At the DFT-r2SCAN level, MgZnSi2O6 in C2/c (sheared by +0.75% between the [100] and [010] axes) shows a strain energy Es of 0.131 meV per atom and a tangential stress of 0.497 GPa.